DFT results

Crystal; Symmetry; Functional; Mean atomic volume [Å3/atom]
Hg7S2Se2Te3; R3m; r²SCAN; 31
Ag1 Cu1 Hg1 Se4 Si1; I-4; r²SCAN; 24